DFT results

Cs3MnH5 [I4/mcm] / r2SCAN meta-GGA / E_hull: 0.0 meV per atom / cohesive energy (E_coh): 2.14 eV per atom / theoretical density: 3.49 g cm⁻³
SrPtCu2 [Pmmn] / r2SCAN meta-GGA / magnitude of CQ(Cu): 32.9 MHz / highest ν_NQR(Cu): 16.4 MHz
Pr4V5Si4O22 [P-1] / r²SCAN+U / opposite-spin valence band edge below the VBM: 2.31 eV / absolute difference between majority- and minority-spin CBM energies: 0.75 eV
MgNiTi(PO4)3 [R3c] / r²SCAN+U / ρλ along the worst axis: 122 ×10⁻¹⁶ Ω m² / spin polarization P of the electric current: 100 %
Ca3Pd4Al7 [C2/m] / r2SCAN meta-GGA / DOS at the Fermi level: 0.34 per eV per atom
LaY2Cu [P4mm] / r2SCAN meta-GGA / real permittivity ε′ at 633 nm: -5.3 / Im(ε) at 633 nm: 14
CuAsS2 [R-3] / r2SCAN meta-GGA / VB1–VB2 splitting: 0.37 eV
ThTi2O6 [C2/c] / r2SCAN meta-GGA / hole eff. mass (4° from ab-plane normal): 2.5 m0 / m* of holes at 4° from the a-axis: 4.9 m0 / hole effective mass along the b axis: 6.1 m0
Ni7Rh2Pd [P-1] / r2SCAN meta-GGA / volume per atom: 11.8 Å³ per atom
Ag3FeF8 [P1] / r²SCAN+U / ratio of bulk to shear moduli (K/G): 3.57 / longitudinal sound velocity: 3.23 km/s / transverse sound velocity: 1.46 km/s / mean acoustic wave velocity: 1.64 km/s / ΘD: 192 K / amorphous limit of the lattice thermal conductivity: 0.53 W/mK
Cd6FeO8 [I4/mmm] / r²SCAN+U / Curie temperature (Tc): 12 K / MFA critical temperature Tc: 17 K / Weiss temperature: 17 K / magnon band width: 5.6 meV / magnon stiffness: 11 meV Å² / exchange constant A: 0.09 pJ/m
NiCu6Au [P4/mmm] / r2SCAN meta-GGA / Fermi-level DOS including spin-orbit effects: 0.27 per eV per atom